Calculated properties

1. single Ir adatom on Ir(111) with the in-plane lattice compressed by 3% in both directions: r2SCAN+rVV10 (remark: this method missed its lab check on metal adatoms) ΔE_ads from the free atom (negative = exothermic) -5.181 eV
2. Ge dangling bond back-bonded to three Ge atoms near the Al2O3/Ge(001) interface, 0.6 Å into the Ge from interface 2, the lower (001) face of Ge against Al2O3, total charge 0, reaction: Ge• + H2 → Ge-H + H: r2SCAN meta-GGA (remark: one path at one site in one model; the released atom ends up bonded, not free; an end point may not be fully relaxed; not checked against measurements) E_TS − E_IS 1.40 eV
3. clean TiN (100) facet, reaction Ru(chd)(CO)3 → C9H7O3Ru* + H* (by C-H scission, on the surface's metal atoms; Ru(chd)(CO)3 = tricarbonyl(1,3-cyclohexadiene)ruthenium) at a full inhibitor layer of butylphosphonic acid (bound by BuPO3H2 → PC4H10O3* + ½ H2; 5.6 per nm²), 1.78 nm² supercell, gas pressure 10 Pa: transition-state theory on rev-vdW-DF2//r2SCAN+rVV10 (remark: not checked against measurements; a surface atom is drawn up, over an unknown barrier; from a constrained structure, not a true saddle; its electronic state is in doubt; the final products' energy is unknown; with estimated vibrations) lg(r_net / s⁻¹) per site, competing pathways excluded, T = 150 °C -115.8, lg(r_net / s⁻¹) per site, competing pathways excluded, T = 250 °C -94.0, lg(r_net / s⁻¹) per site, competing pathways excluded, T = 350 °C -79.2
4. reactant complex for Al(CH3)3 + Si(OH)2(OSiH3)2 → Al(OSi(OH)(OSiH3)2)(CH3)2 + CH4 in the gas phase, singlet; second reactant: a molecular model of a geminal silanol; surface modeled: silica: PBE0-D3(BJ)//ωB97X-D3(BJ) (remark: not checked against measurements) H − H(separated reactants) at 298 K -78.4 kJ/mol
5. amorphous SiCN:H dielectric whose H atomic fraction is 39% (represented by Si36N22C28H54), one HF molecule, at rest in the lowest-energy site of one cell, centered 2.25 Å from the nearest atom of the pristine glass, shortest contact H–N 1.53 Å: r2SCAN+rVV10 (remark: the glass is a bond-switching model; for the intact gas, which may also react with the glass) harmonic wavenumber ν̃ of the highest-frequency guest mode in a rigid glass matrix 2260 cm⁻¹, 2nd highest harmonic normal-mode frequency of the gas species with the glass network fixed 1140 cm⁻¹, 3rd highest harmonic vibrational wavenumber of the guest in the rigid glass 1070 cm⁻¹, 4th highest harmonic frequency of the guest (host atoms fixed) 270 cm⁻¹, 5th highest harmonic frequency of the guest (host atoms fixed) 190 cm⁻¹, 6th highest harmonic frequency of the guest (host atoms fixed) 80 cm⁻¹
6. InGaZnO4 in a low-density amorphous state at 4.75 g/cm³, metal atom (of those within 4 Å) whose 1s level changes most at interstitial H (charge +1): r2SCAN ΔSCF (remark: not checked against measurements; a learned potential made the glass; without the cell's charged background, about 0.2 eV higher per unit of positive charge; some sites include a lasting rearrangement of the glass) avg. ΔBE(In 3d) (7 sites bonded to 5 O, vs. mean In BE of the defect-free film) 0.36 eV, avg. ΔBE(In 3d) (3 sites bonded to 6 O, vs. mean In BE of the defect-free film) 0.35 eV
7. clean GaN(0001) with a 2×2 Ga-adatom reconstruction, reaction N2H4(g) → N2H3* + H* (dissociative adsorption; N2H3 goes to the Ga rest atom and H to the Ga adatom) at an adatom and the nearest rest atom (bare Ga and bare Ga), periodic surface cell, 1.05 nm²: rev-vdW-DF2//r2SCAN+rVV10 (remark: r2SCAN+rVV10 missed its lab check on barriers) transition-state energy relative to the adsorbed state 1.03 eV, transition state energy with respect to the isolated reactants -0.60 eV, backward reaction barrier 0.55 eV
8. SiO2 on pseudomorphic Si0.75Ge0.25(001) with the in-plane lattice constant of Si, Si dangling bond (backed by two Si and one Ge, a centre of the Pb family) near the interface, 0.9 Å into the Si0.75Ge0.25 from interface 1, total charge 0, reaction: Si-H → bare Si + H on a nearby anion: HISS + transition-state theory with a kT/h prefactor (remark: one path at one site in one model; the same calculation in HSE06 missed its lab check) log10(k_f/s⁻¹) with zero-point energy correction at 125 °C -15.1, log10(k_f/s⁻¹) with zero-point energy correction at 400 °C -3.4